Calculated properties

Within SOGGA, a (110) film of Rb2MnCu2Te4 (about 8 Å thick (on the ordered crystal's own axes), with Se for the outermost Te) is found to have a largest local spin magnetic moment μ_spin of 3.093 μ_B.
Within rMS-RPBEl, a 2D sheet of orthorhombic copper germanate (2-layer slab) (remark: not the ground state) is found to have a largest local spin magnetic moment μ_spin of 0.673 μ_B.